HSE06 on r2SCAN+rVV10 geometries gives a free-standing (-201) film of 4 cation layers cut from β (C2/m) Ga2O3 (indexed on a 12.2 × 3.0 × 5.8 Å cell, bare) (remark: this method missed its lab check; the k-mesh can miss a band edge) an ionization energy from the bulk VBM averaged over both surfaces of 8.90 eV.

DFT (r2SCAN) gives a near-interface P vacancy, HfO2 on In-terminated (001) InP (2.0 Å into the InP from interface 2, the lower cation-terminated (001) face of InP against HfO2, at a site bonded to 4 In) (remark: one site in one model; one charge is only metastable; the defect moves or rebonds away from this site; not converged with the cell's size; the same calculation in HSE06 missed its lab check) an ε(-2/-3) − E_VBM, InP of 1.34 eV.

r2SCAN+rVV10 predicts that wurtzite AlN with Mg on 16.7% of the cation sites and Ti on 16.7% of the cation sites ((0001) film at +2% biaxial strain, one quasi-random Al32Mg8Ti8N48 cell, uniform polarization reversal through the layered hexagonal structure) has a transition-state cell volume normalised by the number of cation sites of 19.75 Å^3, a transition-state c/a ratio of 1.329 and a calculated bandgap (at the transition state) of 0.66 eV.

transition-state theory with Eckart tunneling on PBE0-D3(BJ)//ωB97X-D3(BJ) gives the gas-phase ligand scrambling SiH2Cl2 + SiH4 → 2 SiH3Cl (remark: not checked against measurements) a log10 of the bimolecular rate constant in cm³/(molecule·s) at 100 °C (high-pressure limit) of -35.6, a log10 of the bimolecular rate constant in cm³/(molecule·s) at 200 °C (high-pressure limit) of -30.7, a log10 of the bimolecular rate constant in cm³/(molecule·s) at 300 °C (high-pressure limit) of -27.5 and a log10 of the bimolecular rate constant in cm³/(molecule·s) at 400 °C (high-pressure limit) of -25.2.